Calculated properties

Formula & Symmetry & Case & Method & Remark & Result \\
\hline
trigonal MgCd2HgTe4 & P3m1, trigonal & (11-20) surface, 6.9 Å thick film & r2SCAN & - & ionization energy 5.67 eV \\
trigonal La6RhCo2 & P-31m, trigonal & (11-20) surface, 3.5 Å thick film & AM05 & - & work function 1.88 eV \\
CaRhP & I41md & (110) surface, 10.2 Å film & HSE06 & - & computed band gap 0.00 eV \\
monoclinic HfMoSn2Se8 & C2/m, monoclinic & ultrathin sheet, 2-layer-thick film & LDA & not the ground state & computed band gap 0.00 eV \\
tetragonal Pd4Ag5 & I4/mmm, tetragonal & - & PBEsol & - & energy of formation -0.04 eV/atom \\
YbMn2Ge2 & I4/mmm & (100) surface, 5.8 Å film & r2SCAN & 4f moments left out & density of states within about 0.2 eV of the Fermi level 0.515 states/eV per atom; spin polarisation near the Fermi level -9.14 %; largest spin moment on one atom 3.464 μB \\
cubic Ti3Zn3N & Fd-3m, cubic & Sn incorporated on the Ti sublattice (Sn_Ti), 1 of 12 replaced & GAM & doubtful: it includes the strain energy of another functional's geometry & substitution energy 2.10 eV \\
CsMgBr3 & P63/mmc & (10-10) surface, 13.1 Å film & HISS & - & computed smallest direct gap 5.898 eV \\
rhombohedral Pb2CGe & R3m, rhombohedral & - & PET-MAD-S 1.6 (machine-learned potential) & - & bulk modulus 54 GPa \\
tetragonal TaW2Mo4 & I4mm, tetragonal & (110) surface, 4.5 Å thick film & PBEsol & - & work function 4.57 eV \\
Ta4AlS8 & I-4m2 & neutral S vacancy (3-fold site), 26-atom cell & r2SCAN & - & density of states within about 0.4 eV of the Fermi level 0.309 states/eV per atom \\
monoclinic Cu4SnSiSe2Te4 & Cm, monoclinic & - & PBEsol+D3 & - & energy of formation -0.09 eV/atom \\
CdHgS2 & P-4m2 & (100) surface, 10.4 Å film & HSE06 & - & computed smallest direct gap 1.799 eV \\
monoclinic KCuH2 & C2/m, monoclinic & (110) surface, 8.3 Å thick film & HISS & - & computed smallest direct gap 3.236 eV \\
Cs2Cd2OSe2 & C2/m & (010) surface, 10.8 Å film & PBEsol & - & computed band gap 1.67 eV \\
rhombohedral SrBi2O4 & R-3m, rhombohedral & ultrathin sheet, 2-layer-thick film & HSE06+D3 & - & computed band gap 3.34 eV \\
WSTe & - & neutral S monovacancy (V_S) in a sheet, calculated in a cell of 36 atoms & HISS & - & electron affinity 3.95 eV \\
monoclinic Sr2Au3Ag & Cm, monoclinic & (010) surface, 9.4 Å thick film & r2SCAN & - & work function 3.34 eV \\
Hf2ZrN2 & R3m & (11-20) surface, 11.2 Å film & HSE12s & - & work function 3.42 eV \\
rhombohedral InAlAsSb & R3m, rhombohedral & (11-20) surface, 6.5 Å thick film & r2SCAN & - & computed smallest direct gap 0.661 eV \\
monoclinic Mg2La3In4 & C2/m, monoclinic & (110) surface, 9.0 Å thick film & HSE06 & - & computed band gap 0.00 eV \\
hexagonal LaRhGa & P-62m, hexagonal & (10-10) surface, 6.1 Å thick film & MS-PBEl & doubtful: it includes the strain energy of another functional's geometry & surface energy 1.08 J/m2 \\
tetragonal RuIr6Ni & P4/mmm, tetragonal & neutral Ir monovacancy (V_Ir) (next to 8 Ir and 4 Ni), vs. pure elements, 32 atoms/cell & optPBE-vdW & doubtful: it includes the strain energy of another functional's geometry & defect formation energy 1.87 eV \\
tetragonal KHBr2 & I4/mcm, tetragonal & (100) surface, 10.9 Å thick film & HSE06 & - & ionization energy 7.41 eV \\